Calculated properties

crystal & symmetry & theory & remark & bulk over shear modulus & longitudinal sound speed [km/s] & transverse sound speed [km/s] & mean sound speed [km/s] & Debye temperature [K] & minimum lattice thermal conductivity [W/(m K)] \\
\hline
Ga$_{9}$Zn$_{2}$Mg$_{3}$ & Immm, #71 & r2SCAN & metallic, and in good metals electrons carry most of the heat & 8.95 & 3.60 & 1.12 & 1.28 & 146 & 0.48 \\
Ag$_{2}$Pd$_{5}$Sb & I4/mmm, #139 & r2SCAN & metallic, and in good metals electrons carry most of the heat & 3.67 & 4.25 & 1.90 & 2.14 & 253 & 0.70 \\
Co$_{2}$FeTi & Fm-3m, #225 & r2SCAN & metallic, and in good metals electrons carry most of the heat & 1.73 & 6.54 & 3.73 & 4.15 & 535 & 1.5 \\
Ti3Ta3Sn2 & R32 & r2SCAN & metallic, and in good metals electrons carry most of the heat & 3.63 & 4.37 & 1.96 & 2.21 & 251 & 0.67 \\